Simulation summary

With DFT (LDA), we obtain for Li2CdGe (space group Fm-3m) a volume per atom of 15.2 Å³ per atom.
With DFT (PBEsol), we obtain for MnAu5 (space group Pmmn, orthorhombic) (-1.2% biaxial strain in the (100) plane) a volume per atom of 16.5 Å³ per atom.